Computed values

orthorhombic Al8EuSr in Cmmm, orthorhombic, ε_biax = -4.5% in the (001) plane
functional: DFT-PBE
first-shell Eu bond distance (max.): 3.481 Å
relative change in the (001) interplanar spacing: 4.280 %

monoclinic EuGaO3 in C2/m, monoclinic, -1.6% uniaxial deformation along [100]
functional: DFT-PBEsol
first-shell Eu bond distance (max.): 2.379 Å
mean transverse normal strain: 0.574 %